We ran r2SCAN on AuPd (P6̄m2) and found that its bulk modulus is 170 GPa.

We ran PET-MAD-S 1.6+D3(BJ) (machine-learned potential) on MgCd₅S₃Se₃ (P3m1) and found that its bulk modulus is 56 GPa.

We ran LDA on CrSn2 (I4/mmm) and found that its bulk modulus is 118 GPa.

When Ba2Bi2O2Te2S (C2/m) is calculated with HSE12s, the bulk modulus is 38 GPa.

We ran PBEsol on Li4SrN2 (I41/amd) and found that its bulk modulus is 57 GPa.

When LaCu₂Al (R3̄m) is calculated with PET-MAD-S 1.6 (machine-learned potential), the bulk modulus is 87 GPa.

We ran PET-OMat-S (machine-learned potential) on Hg5S3Te2 (Imm2) and found that its bulk modulus is 40 GPa.

We ran PET-OMat-S (machine-learned potential) on Re₃Ga (Fm3̄m) and found that its bulk modulus is 286 GPa.

When γ-CuI (F-43m) is calculated with LDA, the bulk modulus is 56 GPa. When CuI (F-43m) is measured, the bulk modulus is 35.5 GPa.

When Ga2AlAs3 (C222) is calculated with PBEsol, the bulk modulus is 70 GPa.

When CsK₂Br₃ (I4/mmm) is calculated with SevenNet-l3i5 (machine-learned potential), the bulk modulus is 12 GPa.

When HgAg2SiS4 (I-42m) is calculated with PBEsol, the bulk modulus is 68 GPa.

When Ac₂YTl₃Te₆ (C2/m) is calculated with PET-MAD-S 1.6 (machine-learned potential), the bulk modulus is 27 GPa.

We ran PBEsol on Mg₂Cu₃Bi (R3̄m) and found that its bulk modulus is 66 GPa.

We ran PET-MAD-S 1.6 (machine-learned potential) on SnTiF₆ (Fm3̄m) and found that its bulk modulus is 48 GPa.

When Nb₆VPt (Pm3̄) is calculated with PET-OMat-S (machine-learned potential), the bulk modulus is 179 GPa.

When BeCd₂ZnTe₄ (R3m) is calculated with PET-MAD-S 1.6 (machine-learned potential), the bulk modulus is 43 GPa.

When Ta₂Pb (I4/mmm) is calculated with optB88-vdW, the bulk modulus is 140 GPa.

When AgGeNO (Pmc2₁) is calculated with MACE-MPA-0 (machine-learned potential), the bulk modulus is 68 GPa.

We ran PET-OMat-S (machine-learned potential) on Zr₃PtAl₃Si₂ (P6̄2m) and found that its bulk modulus is 136 GPa.

We ran HSE03 on LaPtAs (I4₁md) and found that its bulk modulus is 114 GPa.

We ran PET-MAD-S 1.6 (machine-learned potential) on RhPt₅ (C2/m) and found that its bulk modulus is 222 GPa.

We ran CHGNet 0.3.0 (machine-learned potential) on Sc₂HfVO (P4/mmm) (remark: not the ground state) and found that its bulk modulus is 124 GPa.

When TiNbCAs (P6₃mc) is calculated with PET-MAD-S 1.6 (machine-learned potential), the bulk modulus is 174 GPa.